First-principles data

[DFT-PBEsol] GaIn₃P₄ (P4̄3m), -3% biaxial strain in the (001) plane, other dimensions held: direction-averaged hole mass mh (harmonic mean) = 0.188 m_e, elastic strain energy = 22.85 meV atom⁻¹, half-trace of the in-plane stress tensor (compression negative) = -5.377 GPa
[BLYP] Cl₆LiRbSr₂ (P4/mmm), at 3 GPa (remark: doubtful): direction-averaged hole mass mh (harmonic mean) = 2.485 m_e
[DFT-PBEsol] AlAs₂Ga (Cm), +1.6% biaxial strain in the (100) plane, other dimensions held: direction-averaged hole mass mh (harmonic mean) = 0.167 m_e, half-trace of the in-plane stress tensor (compression negative) = 2.644 GPa
[DFT-PBEsol] InGa4AlN6 (P3m1), -3% uniaxial strain along [0001], other dimensions held: direction-averaged hole mass mh (harmonic mean) = 0.676 m_e, elastic strain energy = 12.75 meV atom⁻¹, σ (uniaxial, tension positive) = -11.38 GPa
[RPBE] MoO₁₂W₃ (I4mm), at 12 GPa (remark: doubtful): direction-averaged hole mass mh (harmonic mean) = 1.642 m_e
[PBE+D3(BJ)] bismuth(III) selenide (Pnma), -4.5% biaxial strain in the (010) plane (remark: doubtful): direction-averaged hole mass mh (harmonic mean) = 1.577 m_e [measured: Bi2Se3 (R-3m): hole mass = 0.25 m_e (1e+19 carriers per cm³, density-of-states, p-type, approximate)]
[DFT-PBE] vanadium(V) oxide, two-dimensional (2D) nanosheet, +1.2% uniaxial strain along a shortest lattice vector (remark: doubtful): direction-averaged hole mass mh (harmonic mean) = 5.328 m_e
[DFT-PBEsol] cubic BTO (remark: doubtful): direction-averaged hole mass mh (harmonic mean) = 1.098 m_e
[DFT (LDA)] B₅GaN₆ (P6̄2m), -2.4% biaxial strain in the (11-20) plane: direction-averaged hole mass mh (harmonic mean) = 0.920 m_e
[DFT-r2SCAN] O₁₃Pb₄Sb₂Zr₂ (Imm2), at 3 GPa (remark: doubtful): direction-averaged hole mass mh (harmonic mean) = 0.929 m_e
[DFT-r2SCAN] cubic gallium nitride, +2% biaxial strain in the (110) plane: direction-averaged hole mass mh (harmonic mean) = 0.365 m_e, elastic strain energy = 11.82 meV atom⁻¹, half-trace of the in-plane stress tensor (compression negative) = 8.138 GPa [measured: unstrained GaN (wurtzite, P63mc): hole mass = 0.8 m_e (approximate)]
[DFT-PBEsol] HfO₈Si₂Zr (I4̄), -1% uniaxial strain along [001] (remark: doubtful): direction-averaged hole mass mh (harmonic mean) = 1.429 m_e